* IrIn3 (Pnma), (110) surface, 8.3 Å film: r2SCAN+SOC (remark: doubtful: it includes the strain energy of another functional's geometry) surface formation energy 0.9 J/m²